crystal & space group & system & theory & remark & work function Φ [eV] \\
\hline
tantalum rhodium phosphide (TaRhP) & #62 & (010) slab, 7.5 Å film & r2SCAN+SOC & - & 4.57 \\
(112̄0) intermetallic BaPdZn₂ surface & #160 & 6.6 Å film & PBEsol & - & 3.03 \\
(010) intermetallic PtNiCu₃ surface & #44 & 3.5 Å film & r2SCAN+rVV10 & - & 4.81 \\
platinum tin antimonide (Pt₇SnSb₂) & #139 & (100) slab, 4.0 Å film & r2SCAN & doubtful & 5.09 \\
(100) intermetallic Th₂Pd₂In surface & #127 & 3.9 Å film & PBEsol & - & 3.27 \\
(101̄0) intermetallic Sc₂HfZn₆ surface & #191 & 12.9 Å film & PBEsol & - & 4.29 \\
Hf5N4 & I4/m & (100) surface, 10.6 Å film & r2SCAN+SOC & - & 2.80 \\
(100) intermetallic La₂RuZn₄ surface & #129 & 7.1 Å film & optPBE-vdW & - & 3.80 \\
intermetallic Rh₂CoAl & - & (11-20) film, about 8 Å thick, with Ni for the outermost Al & r2SCAN & doubtful & 4.55 \\
(110) intermetallic V₈Au surface & #139 & 12.5 Å film & rev-vdW-DF2 & - & 4.74 \\
dysprosium monosulfide & - & (110) film, about 8 Å thick, with Y for the outermost Dy & r2SCAN & doubtful: the cell isn't fully relaxed & 3.11 \\
NbSn2S6 & - & neutral Nb vacancy in a sheet, 36-atom cell & r2SCAN & - & 6.65 \\
(0001) intermetallic Ag₈Cu surface & #148 & 13.8 Å film & HSE06 & - & 4.28 \\
hafnium nickel silicide (HfNi₂Si₂) & #129 & (100) slab, 3.7 Å film & LDA & - & 4.69 \\
ScBiSb₂Se₆ & - & neutral missing antimony atom (3-fold site) in a sheet, 20-atom cell & r2SCAN+rVV10 & doubtful & 6.02 \\
titanium platinum silicide (TiPtSi₂) & #31 & (010) slab, 11.1 Å film & PBEsol & - & 4.04 \\
(100) intermetallic Ca₂In₂Bi₃ surface & #12 & 8.1 Å film & PBEsol & - & 3.79 \\
(112̄0) TiNb₃C₂As₂ surface & #156 & 8.2 Å film & r2SCAN & - & 4.12 \\
Ge3Te4 & C2/m & (110) surface, 11.4 Å film & r2SCAN & - & 4.89 \\
(100) intermetallic Ag₅Cu₃ surface & #107 & 3.9 Å film & r2SCAN+SOC & - & 4.46 \\
potassium hexafluoroplatinate(V) & - & (11-20) film, about 7 Å thick, with H for the outermost F & r2SCAN & - & 7.41 \\
NbAu2 & P6/mmm & (11-20) surface, 9.2 Å film & PBEsol & - & 5.17 \\
(100) intermetallic Sc₂Co₂Zn surface & #71 & 5.9 Å film & vdW-DF2 & - & 3.66 \\
hafnium cobalt germanide (HfCo₄Ge₆) & #121 & (001) slab, 8.5 Å film & r2SCAN & - & 5.06 \\